Task: estimate the r2SCAN result for Ta₃Zn₄ (I4/mmm, no. 139).
Answer: real part of the dielectric constant at a wavelength of 633 nm 3.3 and ε2 at 633 nm 19

Q: What does r2SCAN give for K₂HgZn₂H₆ (P1̄, no. 2)?
A: The energy offset between the first and second valence bands is 0.43 eV.

Q: What does r2SCAN give for V4CP2N (P-3m1)?
A: The ρ × λ (worst axis) is 12.6 ×10⁻¹⁶ Ω m².

Task: estimate the r2SCAN result for BaPd₃Al₅ (Cmcm, no. 63) (remark: metallic, and in good metals electrons carry most of the heat).
Answer: B/G ratio 2.36, longitudinal speed of sound 5.06 km/s, shear-wave speed cs 2.63 km/s, average acoustic velocity 2.94 km/s, Debye temperature θD 326 K and minimum lattice thermal conductivity 0.80 W/mK